Calculated properties

When a w-AlN(0001) capacitor (Al(111) electrodes, shorted, V = 0) (8 cation planes thick, fcc Al strained to fit the film, abrupt single-domain model, polarized from bottom to top, with one N vacancy in the layer of cation plane 3 from the bottom, one per 58 Å², neutral cell, planes counted from the interface that the polarization points away from) is calculated with r2SCAN+rVV10 (remark: not checked against measurements; an electrode reconstructed), the plane-resolved DOS at E = EF in cation plane no. 7 is 0.0043 per eV per cation and the plane-resolved DOS at E = EF in cation plane no. 8 is 0.034 per eV per cation. When a shorted capacitor of polar (Pca21) Hf0.5Zr0.5O2 (001) between Ti-ended TiC(111) electrodes (8 cation planes thick, ordered alloy, rock-salt TiC strained to fit the film, abrupt single-domain model, polarization counted from cubic fluorite, polarized from bottom to top, with one O moved from the film's outermost layer into the electrode at the bottom interface, one per 79 Å², neutral cell, planes counted from the interface that the polarization points away from) is calculated with r2SCAN+rVV10 (remark: not checked against measurements; an electrode reconstructed; the defect may be spread over several sites; the film became distorted at an interface), the plane-resolved DOS at E = EF in cation plane no. 7 is 0.064 per eV per cation and the plane-resolved DOS at E = EF in cation plane no. 8 is 0.33 per eV per cation. We ran r2SCAN+rVV10 on a CoAl/Hf0.5Zr0.5O2/CoAl capacitor (polar Pca2_1 (001) film, (110) electrodes, short-circuited) (8 cation planes thick, ordered alloy, CsCl-type CoAl strained to fit the film, abrupt single-domain model, polarization counted from cubic fluorite, polarized from bottom to top, with one O vacancy in the outermost layer at the bottom interface, one per 79 Å², neutral cell, planes counted from the interface that the polarization points away from) (remark: not checked against measurements; the electrode is strained by up to 6.9%) and found that its plane-resolved DOS at E = EF in cation plane no. 7 is 0.0038 per eV per cation and its plane-resolved DOS at E = EF in cation plane no. 8 is 0.064 per eV per cation. We ran r2SCAN+rVV10 on a shorted capacitor of wurtzite Al0.67Sc0.33N (0001) between Ru(0001) electrodes (8 cation planes thick, ordered alloy with zigzag chains of the rarer cation, hcp Ru strained to fit the film, abrupt single-domain model, with 1 N added for each outermost cation at its top interface, polarized away from the top interface, planes counted from the interface that the polarization points away from) (remark: not checked against measurements) and found that its plane-resolved DOS at E = EF in cation plane no. 7 is 0.014 per eV per cation and its plane-resolved DOS at E = EF in cation plane no. 8 is 0.051 per eV per cation. When a ferroelectric Pca2_1 Hf0.5Zr0.5O2(001) film sandwiched between Ti-terminated TiN(111) electrodes under short-circuit conditions (8 cation planes thick, ordered alloy, rock-salt TiN strained to fit the film, abrupt single-domain model, polarization counted from cubic fluorite, polarized from bottom to top, with one added H atom between cation planes 6 and 7 from the bottom, one per 79 Å², neutral cell, planes counted from the interface that the polarization points away from) is calculated with r2SCAN+rVV10 (remark: not checked against measurements; the film became distorted at an interface), the plane-resolved DOS at E = EF in cation plane no. 7 is 0.11 per eV per cation and the plane-resolved DOS at E = EF in cation plane no. 8 is 0.40 per eV per cation. When a hexagonal wurtzite AlN(0001) slab between the Ni-terminated (001) surfaces of two NiSi2 electrodes shorted together (8 cation planes thick, fluorite-type NiSi2 strained to fit the film, abrupt single-domain model, polarized from bottom to top, with one N vacancy in the outermost layer at the bottom interface, one per 75 Å², neutral cell, planes counted from the interface that the polarization points away from) is calculated with r2SCAN+rVV10 (remark: not checked against measurements; an electrode reconstructed), the plane-resolved DOS at E = EF in cation plane no. 7 is 0.0023 per eV per cation and the plane-resolved DOS at E = EF in cation plane no. 8 is 0.012 per eV per cation. We ran r2SCAN+rVV10 on a hexagonal wurtzite AlN(0001) slab between the O-terminated (101) surfaces of two RuO2 electrodes shorted together (8 cation planes thick, rutile RuO2 strained to fit the film, single domain, polarized from bottom to top, with one N moved from the film's outermost layer into the electrode at the top interface, one per 50 Å², neutral cell, planes counted from the interface that the polarization points away from) (remark: not checked against measurements; an electrode reconstructed) and found that its plane-resolved DOS at E = EF in cation plane no. 7 is 0.0041 per eV per cation and its plane-resolved DOS at E = EF in cation plane no. 8 is 0.017 per eV per cation. When a shorted capacitor of tetragonal (P4mm) KNbO3 (001) between VN(001) electrodes (16 cation planes thick, ending in NbO2 below and KO above, rock-salt VN strained to fit the film, started as one domain, polarized away from the top interface, planes counted from the interface that the polarization points away from) is calculated with r2SCAN+rVV10 (remark: not checked against measurements), the plane-resolved DOS at E = EF in cation plane no. 7 is 0.0034 per eV per cation, the plane-resolved DOS at E = EF in cation plane no. 8 is 0.20 per eV per cation, the plane-resolved DOS at E = EF in cation plane no. 9 is 0.0031 per eV per cation, the plane-resolved DOS at E = EF in cation plane no. 10 is 0.23 per eV per cation, the plane-resolved DOS at E = EF in cation plane no. 11 is 0.0039 per eV per cation and the plane-resolved DOS at E = EF in cation plane no. 12 is 0.33 per eV per cation. We ran r2SCAN+rVV10 on a hexagonal wurtzite Al0.67Sc0.33N(0001) slab between the Ti-terminated (111) surfaces of two TiN electrodes shorted together (8 cation planes thick, ordered alloy with zigzag chains of the rarer cation, rock-salt TiN strained to fit the film, abrupt single-domain model, with 1/3 N removed and 1/3 O added for each outermost cation at its top interface, polarized toward the top interface, planes counted from the interface that the polarization points away from) (remark: not checked against measurements; the electrode is strained by up to 5.6%) and found that its plane-resolved DOS at E = EF in cation plane no. 7 is 0.0025 per eV per cation and its plane-resolved DOS at E = EF in cation plane no. 8 is 0.018 per eV per cation. When a wurtzite-phase ZnO (0001) layer between two grounded W-terminated WN (0001) contacts (8 cation planes thick, NiAs-type WN strained to fit the film, single domain, planes counted from the interface that the polarization points away from) is calculated with r2SCAN+rVV10 (remark: not checked against measurements; an interface reacted), the plane-resolved DOS at E = EF in cation plane no. 7 is 0.031 per eV per cation and the plane-resolved DOS at E = EF in cation plane no. 8 is 0.10 per eV per cation. When a shorted capacitor of tetragonal (P4mm) BaTiO3 (001) between Pt(001) electrodes (17 cation planes thick, ending in TiO2, fcc Pt strained to fit the film, abrupt single-domain model, with Nb in place of all the outermost cations at its top interface, polarized toward the top interface, reached by spontaneous reversal from the opposite polarity, planes counted from the interface that the polarization points away from) is calculated with r2SCAN+rVV10 (remark: not checked against measurements), the plane-resolved DOS at E = EF in cation plane no. 7 is 1.3e-05 per eV per cation, the plane-resolved DOS at E = EF in cation plane no. 8 is 1.6e-07 per eV per cation, the plane-resolved DOS at E = EF in cation plane no. 9 is 1.9e-06 per eV per cation, the plane-resolved DOS at E = EF in cation plane no. 10 is 3.6e-08 per eV per cation, the plane-resolved DOS at E = EF in cation plane no. 11 is 2.2e-05 per eV per cation and the plane-resolved DOS at E = EF in cation plane no. 12 is 5.2e-07 per eV per cation.